Simulation summary

Al on Hf's site in a stack of monoclinic HfO2(010) between TiN(001) electrodes, 3.3 Å from the electrode's outer plane at interface 1, in the monoclinic HfO2, at a site bonded to 7 O, 9.4×10¹³ per cm² / PBEsol (remark: one site in one model; not checked against measurements) / formation energy at the electrode's Fermi level (against fcc Al and hcp Hf): 1.44 eV